{"compound": "CaCo2O4", "space_group": "P21/m", "system": "temperature: 300", "method": "r²SCAN+U", "four-phonon contribution to the total scattering rate of heat-carrying phonons at 300 K (BTE, r2SCAN+U) [%]": 3, "thermal-conductivity-weighted median phonon mean free path Λ_50 at 300 K (Boltzmann transport, r2SCAN with Hubbard U) [nm]": 55.1}